Computed values

Q: What does r2SCAN meta-GGA give for tetragonal ordered Sn0.25Ge0.75 [P-4m2] (calculated at 300 K)?
A: The phonon frequency below which 50% of the heat is carried is 46 cm^-1 and the phonon frequency below which 90% of the heat is carried is 108 cm^-1.

Task: estimate the r2SCAN meta-GGA result for monoclinic SrAgSe2O6 [C2/c] (calculated at 600 K).
Answer: median v_g (heat carriers, highest-κ direction) 1.6 km/s and median lifetime of the phonons responsible for heat conduction along the easiest heat-flow direction 2.1 ps